Calculated properties

| crystal | symmetry | case | theory | formation enthalpy [eV] |
|---|---|---|---|---|
| tetragonal HfCo$_{2}$Si$_{2}$ | I4/mmm | neutral $\mathrm{V_{Co}}$ center, -1.5% biaxial strain in the (001) plane of the ordered structure, 25-atom supercell, referenced to the pure elements | SevenNet-0 (machine-learned potential) | 1.00 |
| SnSi3Ge4 | P-43m | neutral Si vacancy, 32-atom cell, from the pure elements | PET-OMAD-S (machine-learned potential) | 1.72 |